scheelite NdNbO4; DFT (r2SCAN); net magnetic moment μ: 0.5 μ_B/atom
Co-Al compound Co3Al2 in R-3m; DFT (PBEsol); net magnetic moment μ: 0.5 μ_B/atom
KCrOsO6 in P312; LDA+U; net magnetic moment μ: 0.3 μ_B/atom
Ti-Co-Al compound TiCo2Al2 in R3m, -3% uniaxial strain along [0001]; MS0; net magnetic moment μ: 0.5 μ_B/atom